Simulation summary

Formula, Space group, Case, Method, Third- to second-order force ratio F_3/F_2 in percent at classical thermal displacements, Percentage contribution of four-phonon processes to the scattering of heat-carrying phonons, Percent of lattice heat conduction due to interband phonon tunneling
In5S5Br, Pmn21, at 300 K, DFT (r2SCAN), 20, 22, 33